DFT results

At the DFT-r2SCAN level, a (110)-oriented rock-salt PbSe surface (Fm-3m, no. 225) (4.4 Å thin film) shows an ionisation energy of 4.99 eV.